Simulation summary

monoclinic C7H2F5NO in P2_1/c
functional: r2SCAN+rVV10
quadrupole coupling size (N): 2.76 MHz
highest NQR line (N): 2.38 MHz

tetragonal Be3 Co1 in I4/mmm
functional: r²SCAN
states at the Fermi level per eV per atom of its element (Co 3d): 0.13

SrIrPdGaSn in P4/nmm
functional: r²SCAN
interband ε2 (0.5 eV): 67
interband ε2 (0.75 eV): 36
interband ε2 (1 eV): 27
interband ε2 (1.25 eV): 30
interband ε2 (1.5 eV): 20
interband ε2 (2 eV): 15

rhombohedral Br6 Hg2 K1 Na1 in R-3
functional: r2SCAN+rVV10
volume: 33.6 Å³/atom